formula	system	theory	result
intermediate in the aqueous oxidation of the Si-H bond of SiH2(GeH3)-H (a cluster model of SiGe) by peracetic acid	3 further explicit waters, etchant at 1 mol/L, multistep oxidation; at this point: adduct	B3LYP-D4/C-PCM	d(Si–H) for the bond to the leaving group 1.492 Å; Si-O bond length (entering group) 1.980 Å; angle between the newly bound group and the leaving group at the reaction center 79 degrees
the third transition state in the aqueous cleavage of the Si-H bond of SiF3-H by water	3 further explicit waters, in pure water, associative path; at this point: Si-H breaks and 2 H transfers	B3LYP-D4/C-PCM	d(Si–H) for the bond to the leaving group 1.714 Å; magnitude of the unstable-mode frequency 659 1/cm
gas-phase abstraction pathway from Si₂H₆ + H to SiH₃SiH₂ + H₂	-	ωB97X-D3(BJ)	length of the first reactant's silicon–hydrogen bond undergoing reaction 1.49 Å; MBO(Si–H) for the reacting bond in the first reactant 0.95; first-reactant Hirshfeld net charge on the reacting Si 0.20 e
gaseous SiH(SH)	name: hydrido(sulfanyl)silicon	ωB97X-D3(BJ)	Si–H distance (center to ligand) 1.519 Å; Si–S interatomic distance 2.108 Å; θ(H–Si–S) 90 degrees
intermediate in the aqueous oxidation of the Si-H bond of Si(SiH3)(NH2)(OH)-H (a cluster model of silicon with nitrogen) by HO2⁻	3 further explicit waters, etchant at 1 mol/L, multistep oxidation; at this point: adduct	B3LYP-D4/C-PCM	d(Si–H) for the bond to the leaving group 1.495 Å
gas-phase ligand-exchange reaction SiHCl₃ + AlH(CH₃)₂ → SiH₂Cl₂ + Al(CH₃)₂Cl	-	ωB97X-D3(BJ)	distance between the newly bonded Si and H atoms in the first product 1.47 Å; Mayer bond order of the new Si-H bond in the first product 0.94; charge on Si in the first product from Hirshfeld population analysis 0.35 e; new Al–Cl bond length in the second product 2.11 Å; MBO of the newly formed Al–Cl bond in product 2 1.14; Hirshfeld partial charge q(Al) in the second product 0.58 e
the intermediate in the aqueous oxidation of the Si-H bond of SiH2(SiH3)-H (a cluster model of silicon) by peracetic acid	3 further explicit waters, etchant at 1 mol/L, multistep oxidation; at this point: adduct	B3LYP-D4/C-PCM	d(Si–H) for the bond to the leaving group 1.499 Å; Si-O bond length (entering group) 1.983 Å; angle between the newly bound group and the leaving group at the reaction center 78 degrees
intermediate in the aqueous cleavage of the Si-H bond of SiHF2-H by F⁻	3 further explicit waters, etchant at 1 mol/L, associative path; at this point: adduct	B3LYP-D4/C-PCM	d(Si–H) for the bond to the leaving group 1.479 Å